First-principles data

α-Al2O3 (R-3c), Cl on O's site next to Ga on Al's site, charge 0, spin 1/2, about C1 symmetry, nucleus: O with 3 Al at 1.83 to 1.93 Å and 1 Ga at 1.98 Å, 1.98 Å from the atom with the most spin by HSE06 (remark: this charge is never the stable one) → smallest-magnitude principal value of the ¹⁷O hyperfine tensor -115 MHz, ¹⁷O HFC principal value A_ii (second largest in magnitude) -115 MHz, principal component of A(¹⁷O) with the largest absolute value -164 MHz, core correction A_1c to the ¹⁷O Fermi-contact hyperfine coupling 11.7 MHz
monoclinic Ga2O3, Ca–Cl complex (CaGa–ClO), charge +2, spin 1, on the Ga site with 4 O at a mean 1.84 Å and the O site with 3 Ga at a mean 1.91 Å, about C1 symmetry, nucleus: O with 2 Ga at 1.85 to 1.90 Å and 1 Ca at 2.15 Å, 3.83 Å from the atom with the most spin by HSE06 → spin-up minus spin-down p occupation in the atom's PAW sphere 0.373 electrons
RuO4 adsorbed on Ru(0001) precovered with 5.9 CO per nm², 1.02 nm² cell by rev-vdW-DF2 (remark: an adsorbed state may be short-lived; it may split as it lands) → net adsorbate charge (Bader partitioning of the electron density) -2.16 e, adsorption-induced work function change 0.11 eV, upper end of the adsorbate's harmonic vibrational spectrum 640 1/cm
wurtzite GaN (P6_3mc), Ag incorporated on the Ga sublattice (AgGa), charge +1, spin 3/2, about C3v symmetry, nucleus: Ga with 4 N at 1.94 to 1.95 Å, 5.52 Å from the atom with the most spin, mean of 3 alike by HSE06 (remark: the isotropic part lacks core polarization) → ⁶⁹Ga isotropic hyperfine coupling -2.99 MHz, dipolar hyperfine coupling T(⁶⁹Ga) (A∥ = A_iso + 2T) 0.15 MHz
amorphous indium gallium oxide with an atomic In:Ga ratio of 2:1, O atom (neighbours In at 2.06 Å (which has 5 O), In at 2.11 Å (5 O), In at 2.15 Å (5 O)), defect-free, melt-quenched sample 6, broadened by 1 eV, energy scale aligned to the experimental peak of ZnO by LAK with a full core hole on r2SCAN geometries (remark: such values missed their lab check; a learned potential made the glass) → O K-edge onset energy (σ = 0.25 Mb) 531.11 eV, normalized first moment of the O K-edge XAS spectrum over 528–548 eV 538.12 eV, energy of the 1st of 2 peaks in the oxygen K-edge X-ray absorption spectrum 532.7 eV, absorption peak position E_peak at the O K edge (peak 2 of 2) 537.8 eV
gas-phase reaction CrBr2 → CrBr + Br by a collision-limit estimate on CCSD(T)//PBE0-D3(BJ) (remark: not checked against measurements; the program warned about an electronic state) → common logarithm of an upper bound on the high-pressure-limit rate constant in s⁻¹ at 200 °C -19.5, common logarithm of an upper bound on the high-pressure-limit rate constant in s⁻¹ at 300 °C -13.4, common logarithm of an upper bound on the high-pressure-limit rate constant in s⁻¹ at 400 °C -9.1
dried amorphous SiO2, with strained, exposed Si and 1.4 free OH per nm², Zr atom (bonded to 4 N, and to O of the surface) of intact adsorbed Zr(NMe2)4, coverage 0.69 per nm² by HSE06 ΔSCF on r2SCAN+rVV10 geometries (remark: not checked against measurements; one small patch, and a learned potential made the glass; the surface is metastable, as it has a lower form; less sure for a transition metal in a compound) → core-level Zr 3d5/2 binding-energy shift relative to Zr bonded to 4 N in gaseous Zr(NMe2)4 1.99 eV
HfZrO4 (Pc), Sc on Hf's site next to Ta on Hf's site, polar orthorhombic phase, Hf and Zr in alternate (001) planes, charge -1, spin 1/2, about C1 symmetry, nucleus: O with 2 Zr at 2.13 to 2.20 Å, 1 Sc at 2.15 Å and 1 Ta at 2.20 Å, 2.2 Å from the atom with the most spin by DD-PBE0 on HSE06 geometries → a_iso(¹⁷O) 0.51 MHz, ¹⁷O dipolar hyperfine coupling T (A∥ = a_iso + 2T) -3.58 MHz, e²qQ/h for ¹⁷O 0.94 MHz, Voronoi spin population of the atom 0.036 electrons
wurtzite AlN, Ca–S complex (CaAl–SN), energetically preferred configuration in each charge state by HSE06 (remark: the pair may not be bound; not checked against measurements) → charge-state transition level (+1/+2) referenced to the VBM 0.20 eV, pressure coefficient of the (+2/+1) transition level relative to the valence band maximum -4 meV/GPa, rate of change with pressure of E_C − E_T for the (+2/+1) level 48 meV/GPa
periclase (MgO), Zr incorporated on the Mg sublattice (ZrMg), charge 0, spin 1, about D4h symmetry, nucleus: Zr with 6 O at 2.21 to 2.28 Å, part of the defect and with the most spin by r2SCAN on HSE06 geometries (remark: hardly checked against measurements for such a metal; the orbital term is left out, and may be large; the isotropic part lacks core polarization; in a test radical the isotropic part was over 25% off the all-electron value) → axial hyperfine parameter b of ⁹¹Zr (defined by A∥ = a + 2b) -9.32 MHz
HfO2 (Pca2_1), Si–Ta complex (SiHf–TaHf), energetically preferred configuration in each charge state by r2SCAN (remark: its two charges lie on unlike sites or axes; not checked against measurements) → charge-state transition level (−1/+1) referenced to the VBM 4.03 eV, pressure coefficient of the (+1/-1) transition level relative to the valence band maximum 16 meV/GPa, rate of change with pressure of E_C − E_T for the (+1/-1) level -5 meV/GPa
S-doped GaAlAs2 (P-4m2, 1.4×10²¹ cm⁻³, 6.25% of As sites substituted), ordered alloy, periodically repeated neutral dopants, lattice constants fixed at the undoped r2SCAN values, no SOC by r2SCAN (remark: not checked against measurements; the sampled k-points may miss some valleys) → electron Fermi energy referenced to the conduction band edge 0.521 eV
near-interface hydrogen interstitial in SiO2/4H-SiC(11-20), 0.1 Å from interface 1 in a-SiO2, bonded to 1 C for q = +1 and to 2 Si for q = -1 by TASK (remark: one site in one model; the same calculation in HSE06 missed its lab check) → (+1/0) charge transition level above the VBM of 4H-SiC 1.67 eV
threefold-coordinated As with a dangling bond, bonded to one As, one Ga and one In, near the interface of Al2O3 on the As-terminated In0.5Ga0.5As(001) surface, 1.3 Å into the In0.5Ga0.5As from interface 1, the upper As-terminated (001) face of In0.5Ga0.5As against Al2O3, total charge 0, reaction: among the atoms of As-H + HCl, a step that breaks As-H and As-H and forms H-H by r2SCAN+rVV10 (remark: one path at one site in one model; a more direct path may be much lower; not checked against measurements) → energy of the transition state with respect to a lone neutral passivated site and a free HCl molecule 0.66 eV
ordered Mg0.75Cd0.25Te (P-43m), Rh incorporated on the Cd sublattice (RhCd), alloy with an ordered atomic arrangement by HSE06 → ZPL for capture of a valence-band hole (initial charge state -1) 1.75 eV, reorganisation energy λ for hole capture by a centre of charge -1 0.31 eV, avg. phonon energy (h⁺ capture at q = -1) 22 meV, lower bound on the HR factor for hole capture at charge -1 14.1, classical barrier height E_b for nonradiative h⁺ capture at q = -1 1.68 eV, vertical emission energy for radiative hole capture by the -1 state 1.44 eV
SiO2 on Si0.75Ge0.25(001) strained to Si, Si atom (bonded to 3 Si at 2.34 to 2.44 Å; 2.1 Å from the defect's centre; 4.9 Å into the Si0.75Ge0.25 from the interface) at a Ge vacancy (charge -2; 6.3 Å into the Si0.75Ge0.25 from the interface) in a stack by PBEsol ΔSCF on HSE06 geometries (remark: atoms' shifts narrowly missed their lab check; one small model of the interface; the alloy is an ordered stand-in; the frozen core made Si's shifts 12% too large in test molecules) → total Si 2p BE shift minus its initial-state part (ref. mean line inside defect-free Si0.75Ge0.25) -0.22 eV
otherwise H-covered diamond(111), reaction B(CH3)3(g) → B(CH3)2* + CH3* (dissociative adsorption) at two neighbouring top atoms (bare C and bare C), 0.88 nm² cell by HSE06-D3(BJ)//r2SCAN+rVV10 (remark: r2SCAN+rVV10 missed its lab check on barriers; a spin crossing wasn't calculated; a structure isn't fully relaxed; its electronic state is in doubt) → saddle-point energy relative to the separated reactants -0.05 eV
tetragonal (P42/nmc) HfO2 co-doped with 12.5 at.% Sc and 6.25 at.% Mo (cation basis), cell and ions relaxed to zero stress, single Hf26Sc4Mo2O64 SQS cell by HSE06 on r2SCAN+rVV10 geometries (remark: not checked against measurements; the tetragonal cell is distorted, and is tetragonal only on average) → calculated band-gap energy (counting any defect levels) 3.61 eV
the gas-phase dissociative electron attachment e⁻ + Rh(CO)(NH3) → Rh(NH3)⁻ (as loosely held pieces) + CO by B2GP-PLYP-D3(BJ)//ωB97X-D3(BJ) (remark: not checked against measurements) → E_th (thermochemical, 0 K) 2.58 eV
metal–insulator–metal stack of o-Hf0.5Zr0.5O2 and two W(001) contacts, enriched in oxygen by 6.0 atoms per nm², Hf atom (bonded to 6 O at 2.01 to 2.20 Å and 1 H at 2.30 Å; bonded to the added H; 3.0 Å into the orthorhombic Hf0.5Zr0.5O2 from the electrode's outer plane that the polarization points away from) at interstitial H (0.9 Å outside the electrode's outer plane that the polarization points away from) in a stack by PBEsol ΔSCF on r2SCAN geometries (remark: atoms' shifts narrowly missed their lab check; one small model of the interface; the stack has a lower, rebuilt form; the frozen core made Hf's shifts 21% too large in test molecules) → E_B(Hf 4f, with defect) − E_B(Hf 4f, same atom without defect) 0.00 eV, initial-state contribution to the Hf 4f core-level shift relative to the same atom without the defect 0.03 eV, final-state term of ΔE_B(Hf 4f) relative to the same atom in the defect-free model -0.03 eV
gaseous InH2(AsH3), name: (arsine)dihydridoindium by binary-encounter-Bethe (BEB) theory on G0W0 levels//ωB97X-D3(BJ) (remark: not checked against measurements) → ⟨σ_ion v⟩ for Maxwellian electrons at kT_e = 2 eV 1.1e-15 m³/s, ⟨σ_ion v⟩ for Maxwellian electrons at kT_e = 3 eV 5.4e-15 m³/s, ⟨σ_ion v⟩ for Maxwellian electrons at kT_e = 5 eV 2.5e-14 m³/s, ⟨σ_ion v⟩ for Maxwellian electrons at kT_e = 10 eV 1e-13 m³/s
clean Ge(111)-2×2 with adatoms, reaction SiH2I2(g) → SiH2I* + I* (dissociative adsorption; SiH2I goes to the Ge rest atom and I to the Ge adatom) at an adatom and the nearest rest atom (bare Ge and bare Ge), 1.66 nm² cell by r2SCAN+rVV10 (remark: not checked against measurements) → energy of adsorption before reaction, with negative values for bound states -0.55 eV, E(product) − E(separated reactants) -1.61 eV
pre-reaction complex of the gas-phase protolysis YCl3 + (CH3)3CNH2 → Y((CH3)3CNH)Cl2 + HCl, in the singlet electronic state by ωB97X-D3(BJ) → Y-Cl bond length (bond that breaks during the reaction) 2.46 Å, yttrium-chlorine bond order from Mayer analysis for the bond that the reaction breaks 0.97, H-N bond length (bond that breaks during the reaction) 1.02 Å, hydrogen-nitrogen bond order from Mayer analysis for the bond that the reaction breaks 0.94, r(Y–N) for the bond made in the reaction 2.41 Å, yttrium-nitrogen bond order from Mayer analysis for the bond that the reaction forms 0.39
amorphous InGaZnO4 with 6.9 OH per nm², band of the bend of OH bonded to Ga and In (the 5th highest in wavenumber of 5 such; one mode per cell) at the reacting site after the step O-SiH2(NEt2)* + H2O → O-SiH2(OH)* + HNEt2 (earlier: SiH2(NEt2)2 binds at O-H and loses NEt2 as HNEt2), 1.2 nm² cell by PBEsol (remark: such values missed their lab check in r2SCAN+rVV10; one small patch, and a learned potential made the glass; the product may have lower forms) → vibrational frequency in the harmonic approximation 439 1/cm